Computed values

We ran r2SCAN on Ti3SiC2 on top of CdSe(000-1) and found that its γ_int is -1.34 J m⁻².

We ran r2SCAN+rVV10 on P42/mnm TaO2(100) on F-43m BAs(110) and found that its shortest interatomic distance across the interface is 1.40 Å and its interface dipole is 0.440 eV.

We ran r2SCAN+rVV10 on the TaC(100)/Cu3Au(110) interface and found that its work of separation W_sep is 2.32 J m⁻², its shortest interatomic distance across the interface is 1.90 Å and its work function difference (film minus the substrate) is -0.827 eV.

When In0.1875Ga0.8125As0.3125Sb0.6875/AlSb on InAs(001) is calculated with HSE06 with spin–orbit coupling, the conduction band lineup (second layer measured from the first layer) is 0.746 eV, the valence band lineup (first layer measured from the second layer) is 0.333 eV, the theoretical band gap Eg of the first layer is 0.340 eV and the theoretical band gap Eg of the second layer is 1.42 eV.

We ran r2SCAN+U on Fe2 K2 O6 Si1 (P43) and found that its formation enthalpy is -2.18 eV atom⁻¹.

When a film of MoSi2(001) on LiCl(100) is calculated with r2SCAN+rVV10 with HSE06 band edges (remark: this method failed a lab check: a barrier's change between two metals on one substrate), the Ec − EF at the interface is 4.41 eV and the EF − Ev at the interface is 3.49 eV.

When the Mg1 N1 Zr3(221) surface (Pm-3m) is calculated with r2SCAN, the work function is 3.68 eV.

When the Ti(10-10)/BaZrO3(100) interface is calculated with r2SCAN+rVV10 (remark: this method failed a lab check: work of separation), the work of separation W_sep is 2.58 J m⁻².

We ran r2SCAN+rVV10 on Fm-3m SrO(100) on P43212 ZnP2(001), fit 2 and found that its work of separation W_sep is 0.567 J m⁻², its shortest interatomic distance across the interface is 1.94 Å and its interface dipole is -1.76 eV.

When InAs/In0.0625Al0.9375As0.625Sb0.375 on InAs(001) is calculated with HSE06 with spin–orbit coupling, the conduction band lineup (second layer measured from the first layer) is 1.04 eV, the valence band lineup (first layer measured from the second layer) is -0.0379 eV, the theoretical band gap Eg of the first layer is 0.300 eV and the theoretical band gap Eg of the second layer is 1.30 eV.

We ran r2SCAN with HSE06 band edges on MoN on top of CdSe(10-10) (remark: this method failed a lab check: a barrier's change between two contacts on one III–V crystal; this method failed a lab check: a barrier's change between two nitrides or other such compounds on Si or Ge) and found that its Ec − EF at the interface is 0.113 eV and its EF − Ev at the interface is 1.30 eV.

We ran r2SCAN+rVV10 with HSE06 band edges on a film of Sn(110) on hexagonal GaN(10-10) (remark: this method failed a lab check: a barrier's change between two metals on one substrate) and found that its Ec − EF at the interface is 1.13 eV and its EF − Ev at the interface is 2.07 eV.

We ran r2SCAN on C7 Ru1 W6 (P-6m2) and found that its magnetization M is 0.00 μB per atom.

We ran r2SCAN+rVV10 on Al(001) on AlF3(01−12) (rhombohedral trifluoride structure) and found that its interfacial distance is 1.77 Å.

We ran r2SCAN+rVV10 with HSE06 band edges on a film of Au(111) on BiO2(100) (remark: this method failed a lab check: a barrier's change between two metals on one substrate) and found that its Ec − EF at the interface is 0.334 eV and its EF − Ev at the interface is 1.97 eV.

We ran r2SCAN on Hf2TaN (R-3m) and found that its shear modulus of elasticity is 89 GPa and its elastic modulus is 231 GPa.

When the Co2FeAl(110)/BAs(110) interface, coincidence cell 2 is calculated with r2SCAN+rVV10 (remark: this method failed a lab check: work of separation), the work of separation W_sep is 2.51 J m⁻².

We ran r2SCAN+rVV10 on the MnAl(201)/Bi2Te2Se(0001) interface (remark: this method failed a lab check: work of separation) and found that its work of separation W_sep is 1.11 J m⁻².

When CdGeAs2(101) with a SrF2(110) overlayer, coincidence cell 2 is calculated with r2SCAN+rVV10 with HSE06 band edges, the valence band lineup (film measured from the substrate) is -4.77 eV and the conduction band lineup (film measured from the substrate) is 3.84 eV.

When Re4 Ta3 Zr1 (R3m) is calculated with r2SCAN, the shear modulus of elasticity is 61 GPa and the elastic modulus is 169 GPa.

We ran a dielectric-dependent hybrid with spin–orbit coupling on La0.5Bi0.5Al0.25Sc0.75O3/NaSbO3 on NaNbO3(001) and found that its valence band lineup (first layer measured from the second layer) is 1.66 eV, its theoretical band gap Eg of the first layer is 3.59 eV and its theoretical band gap Eg of the second layer is 3.48 eV.

When the NaBr(100)/Li3TaO4(001) interface is calculated with r2SCAN+rVV10, the work of separation W_sep is 0.516 J m⁻², the shortest interatomic distance across the interface is 2.38 Å and the interface dipole is 0.218 eV.

When In0.1875Ga0.8125As0.0625Sb0.9375/AlxGa1−xSb (x = 0.8125) on GaSb(001) is calculated with HSE06 with spin–orbit coupling, the conduction band lineup (second layer measured from the first layer) is 0.597 eV, the valence band lineup (first layer measured from the second layer) is 0.394 eV, the theoretical band gap Eg of the first layer is 0.380 eV and the theoretical band gap Eg of the second layer is 1.37 eV.

When B4C (P-1) is calculated with r2SCAN+rVV10, the formation enthalpy is -0.13 eV atom⁻¹. Experiment gives B4C (R-3m) a formation enthalpy of -17.1 kcal/mol (298 K).